Simulation summary

CaVO2 [R-3m] (for T = 600 K) was studied in r²SCAN+U, where its 3rd-order/2nd-order force ratio in percent for thermal displacements with classical statistics equals 21, its percentage contribution of four-phonon processes to the scattering of heat-carrying phonons equals 11 and its coherences' conductivity κC as a percentage of total lattice thermal conductivity equals 2.
Within r²SCAN, calcium scandate [Pnma] (for T = 600 K) is found to have a 3rd-order/2nd-order force ratio in percent for thermal displacements with classical statistics of 19, a percentage contribution of four-phonon processes to the scattering of heat-carrying phonons of 15 and a coherences' conductivity κC as a percentage of total lattice thermal conductivity of 26.
Within r²SCAN, alpha-PbO2-type zinc fluoride (for T = 300 K) is found to have a 3rd-order/2nd-order force ratio in percent for thermal displacements with classical statistics of 21, a percentage contribution of four-phonon processes to the scattering of heat-carrying phonons of 8 and a coherences' conductivity κC as a percentage of total lattice thermal conductivity of 11.
marcasite-type nickel diselenide (for T = 600 K) was studied in r²SCAN, where its 3rd-order/2nd-order force ratio in percent for thermal displacements with classical statistics equals 26, its percentage contribution of four-phonon processes to the scattering of heat-carrying phonons equals 17 and its coherences' conductivity κC as a percentage of total lattice thermal conductivity equals 3.
Within r²SCAN, KNaReH9 [Pnma] (at 300 K) is found to have a 3rd-order/2nd-order force ratio in percent for thermal displacements with classical statistics of 15, a percentage contribution of four-phonon processes to the scattering of heat-carrying phonons of 9 and a coherences' conductivity κC as a percentage of total lattice thermal conductivity of 16.
Dy3CuSnSe7 [P63] (for T = 300 K) was studied in r²SCAN, where its 3rd-order/2nd-order force ratio in percent for thermal displacements with classical statistics equals 19, its percentage contribution of four-phonon processes to the scattering of heat-carrying phonons equals 14 and its coherences' conductivity κC as a percentage of total lattice thermal conductivity equals 26.
BiAlSe [P21/m] (for T = 300 K) was studied in r²SCAN+rVV10, where its 3rd-order/2nd-order force ratio in percent for thermal displacements with classical statistics equals 17, its percentage contribution of four-phonon processes to the scattering of heat-carrying phonons equals 9 and its coherences' conductivity κC as a percentage of total lattice thermal conductivity equals 1.
Within r²SCAN, InSiP3 [Pnma] (for T = 300 K) is found to have a 3rd-order/2nd-order force ratio in percent for thermal displacements with classical statistics of 16, a percentage contribution of four-phonon processes to the scattering of heat-carrying phonons of 12 and a coherences' conductivity κC as a percentage of total lattice thermal conductivity of 4.
Within r²SCAN, LaSnSbO6 [P312] (at 300 K) is found to have a 3rd-order/2nd-order force ratio in percent for thermal displacements with classical statistics of 14, a percentage contribution of four-phonon processes to the scattering of heat-carrying phonons of 4 and a coherences' conductivity κC as a percentage of total lattice thermal conductivity of 2.
Within r²SCAN, BaAlSi4O3N5 [Cmc21] (at 600 K) is found to have a 3rd-order/2nd-order force ratio in percent for thermal displacements with classical statistics of 17, a percentage contribution of four-phonon processes to the scattering of heat-carrying phonons of 18 and a coherences' conductivity κC as a percentage of total lattice thermal conductivity of 40.
molybdenum pentoxide [Pmmn] (for T = 300 K) was studied in r²SCAN+U+rVV10, where its 3rd-order/2nd-order force ratio in percent for thermal displacements with classical statistics equals 15, its percentage contribution of four-phonon processes to the scattering of heat-carrying phonons equals 7 and its coherences' conductivity κC as a percentage of total lattice thermal conductivity equals 2.
Within r²SCAN+U, Mg7NiO8 [P4/mmm] (for T = 300 K) is found to have a 3rd-order/2nd-order force ratio in percent for thermal displacements with classical statistics of 13 and a percentage contribution of four-phonon processes to the scattering of heat-carrying phonons of 5.